r2SCAN+rVV10 run on amorphous InGaZnO₄ surface with 6.9 OH nm⁻², etch step *Ga + *OH + HF(g) → *Ga-F + H2O(g) (HF turning OH into H2O, with its F going to Ga), surface area of 1.16 nm² per cell (remark: one patch of a glass that a learned potential made; the surface is metastable, as it has a lower form) finished: bond distance of the new Ga–F bond in the final state = 1.75 Å